When the first transition state in the aqueous cleavage of the Sn-O bond of Sn(CH3)2(OH)-OSn(OH)2CH3 (a cluster model of a tin-oxo resist) by HF (3 further explicit waters, etchant at 1 mol/L, a path on which the metal first binds the new group; at this point: Sn-F forms and 3 H transfers) is calculated with B3LYP-D4/C-PCM, the Sn(central)–O(leaving) bond length is 2.019 Å, the imaginary frequency magnitude is 94 cm-1, the d(Sn–F) of the forming bond is 2.544 Å and the angle between the forming bond and the leaving-group bond is 80 degrees. When the second transition state in the aqueous cleavage of the Sn-O bond of Sn(CH3)(OH)2-OSn(OH)2CH3 (a cluster model of a tin-oxo resist) by F⁻ (3 further explicit waters, etchant at 1 mol/L, a path on which the metal first binds the new group; at this point: Sn-O breaks) is calculated with B3LYP-D4/C-PCM, the Sn(central)–O(leaving) bond length is 2.703 Å and the imaginary frequency magnitude is 56 cm-1.